DFT results

Q: What does r2SCAN meta-GGA give for Y8NSe3S4 (R-3m)?
A: The colour CIELAB (L*) is 74, the colour CIELAB (a*) is -1, the colour CIELAB (b*) is 30 and the colour CIELAB (C*) is 30.

Q: What does r2SCAN meta-GGA give for TaNbAu₂ (Cmm2, orthorhombic)?
A: The colour CIELAB (L*) is 80, the colour CIELAB (a*) is -1, the colour CIELAB (b*) is 2 and the colour CIELAB (C*) is 2.

Task: estimate the r2SCAN meta-GGA result for Ca₂Pt₃Cu (P6₃/mmc, hexagonal).
Answer: colour CIELAB (L*) 77, colour CIELAB (a*) 2, colour CIELAB (b*) -2 and colour CIELAB (C*) 3

Task: estimate the r2SCAN meta-GGA result for Ca2YIn9 (P4/mmm).
Answer: colour CIELAB (L*) 92, colour CIELAB (a*) 0.00, colour CIELAB (b*) 2 and colour CIELAB (C*) 2

Task: estimate the r2SCAN meta-GGA result for CrMnGa (I4mm).
Answer: colour CIELAB (L*) 77, colour CIELAB (a*) -4, colour CIELAB (b*) 5 and colour CIELAB (C*) 6

Q: What does r2SCAN meta-GGA give for Pt₈AuB₅ (C2/m, monoclinic)?
A: The colour CIELAB (L*) is 76, the colour CIELAB (a*) is 0.00, the colour CIELAB (b*) is 2 and the colour CIELAB (C*) is 2.

Q: What does r2SCAN meta-GGA give for La₄NiPd₃ (Pmm2, orthorhombic)?
A: The colour CIELAB (L*) is 76, the colour CIELAB (a*) is 0.00, the colour CIELAB (b*) is 6 and the colour CIELAB (C*) is 6.

Q: What does r²SCAN+rVV10 give for Sr₂Pd₂As (C2/m, monoclinic)?
A: The colour CIELAB (L*) is 73, the colour CIELAB (a*) is -3, the colour CIELAB (b*) is 1 and the colour CIELAB (C*) is 3.

Task: estimate the r2SCAN meta-GGA result for TaCoZn (Cmcm, orthorhombic).
Answer: colour CIELAB (L*) 79, colour CIELAB (a*) 1, colour CIELAB (b*) 3 and colour CIELAB (C*) 3

Q: What does r2SCAN meta-GGA give for Rh₂Ir (Immm, orthorhombic)?
A: The colour CIELAB (L*) is 92, the colour CIELAB (a*) is -1, the colour CIELAB (b*) is 2 and the colour CIELAB (C*) is 3.

Task: estimate the r2SCAN meta-GGA result for Sc₂Pd₉Te (P4/mmm, tetragonal).
Answer: colour CIELAB (L*) 79, colour CIELAB (a*) 2, colour CIELAB (b*) -5 and colour CIELAB (C*) 5

Q: What does r2SCAN meta-GGA give for Sr₂Cu₄BiSb₃ (P4̄m2, tetragonal)?
A: The colour CIELAB (L*) is 70, the colour CIELAB (a*) is -3, the colour CIELAB (b*) is -8 and the colour CIELAB (C*) is 9.

Q: What does r²SCAN+rVV10 give for NaTi₃Bi₅ (P6/mmm, hexagonal)?
A: The colour CIELAB (L*) is 72, the colour CIELAB (a*) is -2, the colour CIELAB (b*) is 0.00 and the colour CIELAB (C*) is 2.

Task: estimate the r2SCAN meta-GGA result for YScCS (R3m, rhombohedral).
Answer: colour CIELAB (L*) 66, colour CIELAB (a*) -2, colour CIELAB (b*) 6 and colour CIELAB (C*) 6

Task: estimate the r2SCAN meta-GGA result for CaY₂GaN (P4/mmm, tetragonal).
Answer: colour CIELAB (L*) 73, colour CIELAB (a*) -3, colour CIELAB (b*) -1 and colour CIELAB (C*) 3

Task: estimate the r2SCAN meta-GGA result for Zr₂Ta₃Ru (P6₃/mmc, hexagonal).
Answer: colour CIELAB (L*) 82, colour CIELAB (a*) 0.00, colour CIELAB (b*) 9 and colour CIELAB (C*) 9